First-principles data

Gd2Pd2In (space group P4/mbm), neutral In vacancy
functional: r2SCAN
M_tot(with vacancy) − M_tot(pristine): 0.00 μB

Ba7SrLa16Cu4Pt4O40 (space group C2/m, monoclinic)
functional: r²SCAN+U
remark: the magnetic order is undecided
net magnetization: 0.06 μB per atom

RbBS3 (space group P21/c, monoclinic)
functional: r²SCAN+rVV10
shear modulus: 11 GPa
modulus of elasticity in tension: 29 GPa

defect chalcopyrite manganese gallium sulfide
functional: r2SCAN
shear modulus: 24 GPa
modulus of elasticity in tension: 62 GPa

MgAg3Sn (space group R-3m, rhombohedral)
functional: r²SCAN+rVV10
shear modulus: 17 GPa
modulus of elasticity in tension: 48 GPa

InAlN2 (space group Pna21, orthorhombic), Pd(In) center
functional: r²SCAN, against HSE06's band edges
donor CTL below the CB minimum: 1.80 eV
defect acceptor level above the valence band edge: 2.24 eV
deepest defect level measured from the nearest band edge: 0.98 eV

Ti2InN MAX phase, (10-10) face
functional: PBEsol
work function: 3.90 eV

MgCd2ZnSe4 (space group I-4), (114) surface
functional: r²SCAN+rVV10
surface energy γ: 0.70 J m-2

Li5InSe4 (space group P21/m)
functional: r2SCAN
high-frequency dielectric constant ε∞ (r2SCAN): 5.02

Ba2BiSb2 (space group Immm, orthorhombic)
functional: r²SCAN+rVV10
shear modulus: 19 GPa
modulus of elasticity in tension: 50 GPa

TlTaS3 (space group Pnma)
functional: r²SCAN+rVV10
density: 6.96 g/cm^3
energy relative to competing phases: -36 meV/atom
E_coh per atom: 4.94 eV atom⁻¹

Hg2CdTe2Se (space group Imm2)
functional: r²SCAN+rVV10
net magnetization: 0.00 μB per atom

Co3Fe4(PO4)6 (space group P-1, triclinic)
functional: r²SCAN+U
shear modulus: 60 GPa
modulus of elasticity in tension: 154 GPa

Ba3TiO5 (space group I4/mcm, tetragonal)
functional: HSE06
calculated Eg (direct): 4.13 eV

MgMnZr2O6 (space group R3, rhombohedral), (10-11) face
functional: r²SCAN+U
remark: with the H2O split
E_ads (H2O, metal/metalloid ion site): -2.17 eV

vanadium(IV) sulfide (VS2) (space group R3m, rhombohedral)
functional: r²SCAN+rVV10
formation enthalpy: -1.06 eV atom⁻¹